Calculated properties

Calculations on adsorbed atomic O on the (111) surface of Cu (Fm-3m, cubic) (unreconstructed vicinal (557) surface with A-type steps (close-packed, square microfacet), terrace width 12.4 Å, one O per 7.6 Å of step length, O in the hcp hollow site at the terrace center, bound to 3 terrace Cu atoms) with PBEsol (remark: not checked against measurements; on a coarse k-mesh; may be a saddle) yield an energy above its best site in the terrace's middle of 0.17 eV.